Simulation summary

Cu3PSe2S2 in Pmn21, no. 31, sulfur-site arsenic; r²SCAN with HSE06 band edges; unpaired electrons (charge 0) 1; unpaired electrons (charge -1) 0.00